Simulation summary

HSE06-D3(BJ)//r2SCAN+rVV10 with a ωB97M-V cluster correction gives the etch step (*Si)2Si(OH)2 + H2O(g) + NH3(g) → (*Si)Si(OH)3 + *SiH + NH3(g) (H2O breaking the Si-Si back bond, with NH3 as the proton's relay; once the site has reacted with 1 H2O) on Si(100)-(2×1) passivated with one H per dimer atom (two per dimer) (1.18 nm² cell) (remark: r2SCAN+rVV10 missed its lab check on barriers; a higher saddle may lie on the way; the saddle covers only part of the step) a barrier height measured from the adsorbed state of 1.07 eV, a saddle-point energy relative to the separated reactants of 0.10 eV and a reverse barrier height referenced to the adsorbed products of 1.47 eV. ωB97M-V//r2SCAN+rVV10 gives the reaction O-H* + Ru(cymene)(chd) → O-Ru(cymene)(chd·H)* (Ru(cymene)(chd) = (1,3-cyclohexadiene)(p-cymene)ruthenium) on amorphous SiO2 with 4.1 OH per nm² (1.45 nm² cell) (remark: r2SCAN+rVV10 missed its lab check on barriers; a lower path may exist; one patch of a glass that a learned potential made; the saddle may be that of another motion; the slab has a lower form) a barrier height measured from the adsorbed state of 0.65 eV and a ΔE‡ relative to the separated reactants of -0.75 eV.